First-principles data

alpha-quartz SiO2 [P3221], Ga on Si's site next to interstitial Cu, charge 0, atom: Ga with 4 O at 1.77 to 1.87 Å, part of the defect | HSE06 ΔSCF on r²SCAN geometries (remark: such values missed their lab check, which had only other elements) | Ga 2p binding energy minus that of gallium substituting for silicon in charge state -1 1.43 eV
I(ads) on tetragonal WSi2(112) with Si termination and 6.4 Br(ads) per nm² already present, in-plane cell area 1.24 nm² | rev-vdW-DF2 (remark: this method missed its lab check on clean surfaces; the surface itself rearranges; the layer rearranges into a higher form than its reference, and a lower one may exist; the layer has a lower arrangement that the search missed) | adsorption energy E_ads (negative = bound) -2.06 eV | ΔE_ads relative to the clean surface (positive = weaker adsorption) 0.69 eV
the reaction Nb(CH3)3Cl2* → Nb(CH3)2Cl2* + CH3* on Si-terminated NbSi2(10-12) precovered with 6.5 CH3 per nm², 1.53 nm² cell | harmonic transition-state theory on rev-vdW-DF2 (remark: this method missed its lab check on clean surfaces' barriers; the surface itself rearranges; the barrier may be far too high, as the path may not begin at the reactant's lowest pose; the saddle has no imaginary mode on a rigid slab; the layer rearranges into a higher form than its reference, and a lower one may exist; may include a further rebuilding of the surface; may be too fast, as any rise to the separated fragments isn't counted) | decadic logarithm of the forward rate coefficient in s⁻¹ at 200 °C -8.6 | decadic logarithm of the forward rate coefficient in s⁻¹ at 300 °C -5.8 | decadic logarithm of the forward rate coefficient in s⁻¹ at 400 °C -3.8
GaN, defect pair of a beryllium substitutional on gallium and a gallium monovacancy, charge -1, spin 3/2, about C1 symmetry, nucleus: N with 1 Be at 1.76 Å and 2 Ga at 1.93 Å, with the most spin | r²SCAN on HSE06 geometries | quadrupolar coupling constant C_Q for nitrogen-14 4.23 MHz | net unpaired spin inside the atomic Voronoi polyhedron 0.840 electrons
amorphous ternary oxide containing gallium and zinc in a mole ratio of 2 to 1, Ga atom (bonded to 4 O; 1.85 Å from the defect) at an O vacancy (charge +2; the missing O was bonded to 2 Ga and 1 Zn; nearest metals Ga at 1.9 Å, Ga at 2.0 Å, Zn at 2.0 Å, Zn at 3.2 Å and Ga at 3.3 Å) | HSE06 on r²SCAN geometries (remark: such values missed their lab check; a learned potential made the glass; includes a lasting rearrangement of the glass) | ⁷¹Ga NMR quadrupolar coupling parameter C_Q -16.0 MHz
amorphous ternary oxide containing indium and zinc in a mole ratio of 2 to 1, Zn atom (bonded to 4 O at 1.88 to 2.06 Å), non-defective cell, melt-quench realization 8 | HSE06 on r²SCAN geometries (remark: such values missed their lab check; a learned potential made the glass) | ⁶⁷Zn quadrupole coupling constant (C_Q) -23.9 MHz
gaseous AsMe2(SiMe3), name: dimethyl(trimethylsilyl)arsine | ωB97X-D3(BJ) | net atomic charge of arsenic in the Hirshfeld scheme 0.04 e | net Hirshfeld charge of each methyl (CH3) ligand -0.04 e | Hirshfeld charge on the trimethylsilyl ligand 0.05 e
Si, defect pair of a substitutional sulfur atom and a substitutional selenium atom, total magnetization (μB): 0 for q = +2, 1 for q = +1 | DD-r²SCAN | mass-weighted displacement ΔQ between charge states +2 and +1 0.59 amu^½ Å | maximum atomic displacement between charge states +2 and +1 0.03 angstrom
gaseous Ga(O)Me, name: methyloxogallium | G0W0@ωB97X-D3(BJ)//ωB97X-D3(BJ) (remark: not checked against measurements) | binding energy of occupied level 8 counted down from the HOMO, degenerate levels counted once 28.2 eV
a-InGaZnO4 model prepared by cooling at 3 K/ps, O atom (bonded to 1 In, 1 Ga and 1 Zn at 1.82 to 2.07 Å) (the higher in coupling of 2 such), non-defective cell, melt-quench realization 6 | r²SCAN (remark: such values missed their lab check; a learned potential made the glass) | ¹⁷O quadrupole coupling constant (C_Q) 5.84 MHz | electric-field-gradient (EFG) asymmetry η 0.38
electron-induced cleavage of a free TaCl5(PH3) molecule into neutral TaCl5, the PH3⁺ fragment ion and 2 outgoing electrons | CCSD(T)//ωB97X-D3(BJ) (remark: not checked against measurements) | thermochemical threshold E_th(0 K) 10.45 eV
sublimation 1/2 Mn2(C4H14NSi2)4(s) → MnC8H28N2Si4(g) (C4H14NSi2 has SMILES C[SiH](C)[N-][SiH](C)C), P-1 phase, molecular solid, 1 formula unit in each primitive cell | r²SCAN-D4//rev-vdW-DF2 (remark: the same calculation in rev-vdW-DF2 missed its lab check on differences between like compounds; the crystal's bond lengths may be wrong, to judge by measurements) | enthalpy of sublimation at 298 K 168.4 kJ/mol
bilayer of GaSe-type GaInTe2 (Te-Ga-In-Te from the bottom) on GaSe-type GaInTe2 (Te-In-Ga-Te from the bottom) sliding from AbbA BaaB to AbbA CbbC stacking, stacking written from the bottom layer up, anion sites capitalized | rev-vdW-DF2 (remark: not checked against measurements; sensitive to the choice of valence shells) | interlayer binding energy (in AbbA CbbC stacking) 16.10 meV/Å² | energy barrier for layer sliding from AbbA CbbC stacking 32.33 meV per unit cell | sliding barrier per area (out of AbbA CbbC stacking) 2.112 meV/Å² | sliding barrier per unit cell out of AbbA BaaB stacking 17.60 meV per unit cell | peak interlayer shear stress (out of AbbA CbbC stacking) 432 MPa
amorphous ternary oxide containing gallium and zinc in a mole ratio of 1 to 5, O atom (bonded to 4 Zn; 3.15 Å from the defect) at interstitial H (charge -1; as H on metal; nearest metals Zn at 1.6 Å, Zn at 1.7 Å, Zn at 3.1 Å, Zn at 3.5 Å and Ga at 3.5 Å) | HSE06 on r²SCAN geometries (remark: such values missed their lab check; a learned potential made the glass; usually not the lowest form at this charge; includes a lasting rearrangement of the glass) | ¹⁷O quadrupole coupling constant (C_Q) -2.71 MHz
H/Ge(111) at a coverage of one H on every top-layer Ge atom, etch step (*Ge)Si(OH)3 + HCl(g) → *GeH + SiCl(OH)3(g) (HCl breaking the last Si-Ge back bond), simulation cell of 1.25 nm² | HSE06-D3(BJ)//r²SCAN+rVV10 with a ωB97M-V cluster correction (remark: r2SCAN+rVV10 missed its lab check on barriers) | forward barrier from the adsorbed state 1.43 eV | ΔE‡ measured from the separated reactants 1.09 eV | E_a,rev (from adsorbed products) 1.98 eV
interstitial oxygen near the interfaces of a Hf0.5Zr0.5O2/SiO2 bilayer dielectric on Si(001), 0.7 Å into the amorphous SiO2 from interface 2, the first interface of SiO2 with Hf0.5Zr0.5O2, bonded to 1 Hf + 2 Zr at charge 0, bonded to 1 Hf + 2 Si at charge -2 | HSE (remark: one site in one model; a metastable level; the defect moves or rebonds away from this site; its depth differs with its charge; this method missed its lab check) | defect level (0/-1) above E_V of silicon 0.24 eV | trap depth below the Si conduction band, 0/-1 transition 0.89 eV | (0/-1) charge transition level above the VBM of amorphous SiO2 3.71 eV | trap level (0/-1) below E_C of a-SiO2 3.76 eV | (0/-1) charge transition level above the VBM of amorphous Hf0.5Zr0.5O2 3.36 eV | trap level (0/-1) below E_C of a-Hf0.5Zr0.5O2 1.95 eV